Computed values

crystal  space group  case  functional  remark  result
K₂NaScF₆  -  slab cut parallel to the (100) plane, about 12 Å thick, with Br for the outermost F  r2SCAN  -  EA 3.25 eV
Ba3Sn2  P43212  (100) surface, 13.1 Å film  vdW-DF3-opt1  doubtful: it includes the strain energy of another functional's geometry  γ_surf 0.66 J m-2
MgLaNO(100) surface  Pca2₁  14.2 Å film  r2SCAN+D3(BJ)-ATM  -  γ_surf 1.02 J m-2
Mg5Pd4Ni  P4/mmm  -  LDA  -  DOS within ~0.4 eV of EF 0.353 states/eV per atom
Ba2Pd4SbS7  Cm  close pair  optB86b-vdW  doubtful: it includes the strain energy of another functional's geometry  energy of the pair relative to the two isolated defects -1.010 eV
Co  Fm3̄m  -  PBEsol+DMFT  -  largest lasting magnetic moment of any d shell in the paramagnetic regime 0.624 Bohr magnetons; maximum equal-time d-shell moment 1.579 Bohr magnetons
IrPtSi  F4̄3m  Si-site Bi (Bi_{Si}), 1 in 8  PET-MAD-S 1.6 (machine-learned potential)  -  substitutional energy 4.59 eV
MgInAl  P4/nmm  -  mBEEF  doubtful  DOS within ~0.4 eV of EF 0.450 states/eV per atom
LaGa₂Si₂  P3̄m1  -  r2SCAN  -  DOS within ~0.2 eV of EF 0.360 states/eV per atom
MgAgCu₂  I4/mmm  -  r2SCAN+SOC  -  E_f -0.01 eV atom⁻¹
In₄Ga₂As₃Sb₃  P1  neutral vacancy on the In sublattice (V_{In}) (site 3 of 4), 36-atom cell, from the pure elements  r2SCAN+D3(BJ)+SOC  doubtful: it includes the strain energy of another functional's geometry  formation enthalpy 3.30 eV
Na₅HCl₄(100) surface  I4/mmm  5.9 Å film  HISS  doubtful: it includes the strain energy of another functional's geometry  γ_surf 0.36 J m-2
MnCr₂TiSe₆  R3  Cr-site Sn (Sn_{Cr}) (site 1 of 2), 1 in 6  r2SCAN  doubtful: the moment doesn't fit the electron count, so bands are partly filled on this k-mesh  total magnetic moment per cell 0.880 Bohr magnetons; max. atomic spin moment ms 4.279 Bohr magnetons
HfFePd₆  P6₃/mmc  neutral vacancy on the Pd sublattice (V_{Pd}) (site 2 of 2), 32-atom cell, from the pure elements  PBEsol  -  formation enthalpy 2.00 eV
Li₃AgO₄  Pmmm  -  HSE06  doubtful: it includes the strain energy of another functional's geometry  E_f -0.82 eV atom⁻¹
SrScPd₂Al  I4̄m2  -  MACE-MPA-0 (machine-learned potential)  without LO-TO splitting  highest-frequency Γ mode without LO–TO splitting 253 1/cm